First-principles data

AlH3(NEtMe2) adsorbed on bare Cu(111), coverage 1.14 × 10¹⁴ cm⁻², molecular state; vdW-DF2 (remark: the same calculation in r2SCAN+rVV10 missed its lab check; at best metastable, as a reacted form is lower in r2SCAN+rVV10); adsorption energy (negative if bound) -0.76 eV
tetragonal LaIrGe in I4_1md, r2SCAN-relaxed structure; DFT-PBEsol; ballistic conductance per unit area across the (001) plane 0.177 ×10¹⁵ S/m²; ballistic conductance per unit area across the (100) plane 0.227 ×10¹⁵ S/m²; ballistic conductance per unit area across the (110) plane 0.225 ×10¹⁵ S/m²; ballistic conductance per unit area across the (101) plane 0.229 ×10¹⁵ S/m²; ballistic conductance per unit area across the (111) plane 0.227 ×10¹⁵ S/m²
P42/nmc tetragonal Hf0.5Zr0.5O2, In on 12.5% of cation sites, compensating O vacancies on 3.12% of O sites, zero external stress, random alloy modelled by one Hf14Zr14In4O62 SQS; r²SCAN+rVV10 (remark: this method missed its lab check; the cell is held, and may deform if free; linear only in small fields; functionals disagree widely); orientationally averaged static dielectric constant, clamped cell 54.6; lowest eigenvalue of the clamped static dielectric tensor 20.0; intermediate principal static dielectric constant at constant strain 65.3; highest principal static k value at fixed strain 78.4
freestanding HfO2 membrane with (111) faces and 5 cation layers, derived from the cubic Fm-3m polymorph, 4 H2O adsorbed on each surface per 44 Å² cell; r²SCAN+rVV10 (remark: not checked against measurements); ΔE_bulk of the parent phase relative to the m-phase (P21/c) 203.1 meV per cation
rhombohedral tin triphosphide in R-3m, r2SCAN-relaxed structure; LAK + Boltzmann transport with a constant mean free path (remark: the same calculation in r2SCAN missed its lab check); 1/(e·abs(mean RH)) at 295 K 2.79 ×10²² cm⁻³; μH(295 K) per nm of mean free path 0.806 cm²/Vs
methylated amorphous SiO2 as a model for SiOCH, with 2.8 Si–CH3 nm⁻² and 1.4 OH nm⁻², TaCl5 adsorbed, 1.45 nm² slab cell, gas phase at 10 Pa; transition-state theory on r²SCAN+rVV10 (remark: not checked against measurements; one patch of a glass that a learned potential made; the slab may have a lower form); log10 θeq of the intact molecule at 250 °C, neglecting reactions -5.1
a-InGaO (In:Ga = 3:1), In atom (with a share of the trapped electrons; neighbours O at 2.15, 2.18, 2.21 and 2.29 Å; nearest metal In at 3.12 Å; 3.82 Å from the defect) at interstitial H (charge -1; as a hydroxyl; nearest metals In at 2.6 Å, In at 2.6 Å, In at 3.2 Å, Ga at 3.2 Å and In at 3.3 Å); DFT-r2SCAN (remark: a learned potential made the glass; it may ionize in a larger cell; metals trap two of the electrons, and in HSE06 such forms are almost never as stable as charge +1); increase in s-electron count within the atomic sphere relative to the same atom without the defect 0.12
the reaction NH3* + F* → NH2* + HF* on Mo(110); r²SCAN+rVV10//rev-vdW-DF2 (remark: the same calculation in rev-vdW-DF2 missed its lab check); ETS − EIS, with the reactants adsorbed separately as the initial state 1.06 eV
monoclinic IGZO in P2/m, iron incorporated on the gallium sublattice, Ga and Zn ordered in rows, charge 0, spin 5/2, about Cs symmetry, nucleus: O with 1 Ga at 1.88 Å, 1 Fe at 1.92 Å and 1 Zn at 1.99 Å, 1.92 Å from the atom with the most spin, mean of 2 alike; DFT-HSE06; isotropic hyperfine parameter a for ¹⁷O -12.4 MHz; b(¹⁷O) in A∥ = a + 2b -2.14 MHz; ¹⁷O quadrupole coupling constant 4.20 MHz; asymmetry parameter of the electric-field-gradient (EFG) tensor 0.51; Voronoi atomic spin population ρ 0.143 electrons; s contribution to the site's PAW-sphere spin magnetisation 0.008 electrons
the reaction NiCp(NO)* → Ni(Cp)* + NO* on Si-terminated NiSi2(111); harmonic transition-state theory on optB88-vdW//rev-vdW-DF2 (remark: the same calculation in rev-vdW-DF2 missed its lab check on barriers; the surface itself rearranges); log10(k_rev/s⁻¹) at 300 °C, per site at unit coverages 5.3
wurtzite AlN with Sc on 16.7% of the cation sites, (0001) film at 0% biaxial strain, one quasi-random Al40Sc8N48 cell, lowest unconstrained path found for polarization reversal in 48 formula units; HSE06 on r²SCAN+rVV10 geometries; calculated Eg (at the transition state) 4.77 eV
Cu2O(100) model of the Cu native oxide, with 5.6 bridging OH sites per nm², reaction O-H* + MoCl5 → O-MoCl4* + HCl at a full inhibitor layer of bis(dimethylamino)dimethylsilane (bound by SiMe2(NMe2)2 + H* → SiC4H12N* + C2H7N; 1.4 per nm²), less one molecule per cell,, 1.43 nm² periodic slab model; HSE06-D3(BJ)//r²SCAN+rVV10 (remark: not checked against measurements; its electronic state is in doubt); apparent barrier (transition state vs. separated reactants) -2.30 eV; Ea from the adsorbed state 0.58 eV; change in transition-state energy due to the inhibitor (inhibited − uninhibited, most favorable site on each) -0.29 eV; E(adsorbed products) − E(separated reactants) -2.75 eV; reaction energy between isolated reactants and isolated products -2.39 eV
amorphous phase of In-Ga-Zn-O with 1:1:2 cation stoichiometry, O atom (bonded to 1 In, 1 Ga and 2 Zn at 1.87 to 2.25 Å), defect-free, melt-quenched sample 6; LAK on r²SCAN geometries (remark: such values missed their lab check; a learned potential made the glass); electric quadrupole coupling constant C_Q of the O-17 nucleus -2.72 MHz
one hydrogen atom introduced into the amorphous Cu50Zr50 structure, individual cell, highest-lying saddle on the easiest path for long-range transport, local environment: Zr at 1.95, 1.97, 2.00 Å; DFT-r2SCAN (remark: a learned potential made the glass); imaginary vibrational frequency of H in the fixed host (lowest of three modes) 648 cm⁻¹; H local vibrational mode (LVM) frequency (middle of three, fixed host) 1228 cm^-1; H vib. freq. (highest of 3, fixed host) 1657 cm^-1
a-InGaO (In:Ga = 1:1), O atom (bonded to 1 In and 2 Ga; to 2 In and 2 Ga without the defect; 2.34 Å from the defect) at an O vacancy holding two H (charge +2; as one H on metal and a hydroxyl; the missing O was bonded to 1 In and 2 Ga; nearest metals Ga at 1.6 Å, In at 2.1 Å, Ga at 2.7 Å, Ga at 3.0 Å and In at 3.2 Å); LAK on r²SCAN geometries (remark: such values missed their lab check; a learned potential made the glass); electric quadrupole coupling constant C_Q of the O-17 nucleus 3.80 MHz
an O vacancy with added S near the interface of amorphous Al2O3 on amorphous InGa3Zn2O8, 0.7 Å into the amorphous Al2O3 from interface 1; DFT-HSE06 (remark: one site in one model; its depth differs with its charge); total spin magnetization in charge state +2 0.00 Bohr magnetons; shortest bond distance from the S atom, to a neighbouring O, charge state +2 1.673 Å; IAO charge on the sulfur atom (q = +2) 0.13 e